When ZrPtGe in Pnma is calculated with r²SCAN, the N(EF) including spin-orbit coupling is 0.07 per eV per atom.
When hexagonal CeNi5Sn in No. 194 is calculated with r²SCAN, the N(EF) including spin-orbit coupling is 0.74 per eV per atom.
We ran r2SCAN+rVV10 on monoclinic Ag5Sn2Te7 in No. 5 and found that its N(EF) including spin-orbit coupling is 0.33 per eV per atom.
When orthorhombic NiRuIr in No. 40 is calculated with r²SCAN, the N(EF) including spin-orbit coupling is 1.21 per eV per atom and the cohesive energy Ec including the spin-orbit interaction is 5.66 eV/atom.
When CeVOTe2 in C2/m is calculated with r²SCAN, the N(EF) including spin-orbit coupling is 0.66 per eV per atom.
We ran r²SCAN on rhombohedral Sc8AsTe4Se3 in No. 166 and found that its N(EF) including spin-orbit coupling is 0.48 per eV per atom.
We ran r²SCAN on Bi-2234 (Sr2Ca3Bi2Cu4O12) and found that its N(EF) including spin-orbit coupling is 0.11 per eV per atom.
When HfS in P63/mmc is calculated with r²SCAN, the N(EF) including spin-orbit coupling is 0.30 per eV per atom and the cohesive energy Ec including the spin-orbit interaction is 6.02 eV/atom.
When tetragonal Ca2MnRh4Sb3 in No. 115 is calculated with r²SCAN, the N(EF) including spin-orbit coupling is 0.50 per eV per atom.
When tetragonal Sr2RhIr3Ga4 in No. 115 is calculated with r²SCAN, the N(EF) including spin-orbit coupling is 0.36 per eV per atom.
When rhombohedral Ti4WC5 in No. 166 is calculated with r²SCAN, the N(EF) including spin-orbit coupling is 0.20 per eV per atom and the cohesive energy Ec including the spin-orbit interaction is 7.22 eV/atom.
We ran r²SCAN on tetragonal Mn3Pd12Sn in No. 123 and found that its N(EF) including spin-orbit coupling is 0.76 per eV per atom.
When hexagonal Hf6CoSn2 in No. 189 is calculated with r²SCAN, the N(EF) including spin-orbit coupling is 0.65 per eV per atom.
When ZrIrSi in Pnma is calculated with r²SCAN, the N(EF) including spin-orbit coupling is 0.56 per eV per atom and the cohesive energy Ec including the spin-orbit interaction is 6.74 eV/atom.
When MnPt12Zn3 in P4/mmm is calculated with r²SCAN, the N(EF) including spin-orbit coupling is 0.84 per eV per atom and the cohesive energy Ec including the spin-orbit interaction is 4.72 eV/atom.
We ran r²SCAN on orthorhombic W13Mn3 in No. 38 and found that its N(EF) including spin-orbit coupling is 0.49 per eV per atom and its cohesive energy Ec including the spin-orbit interaction is 6.66 eV/atom.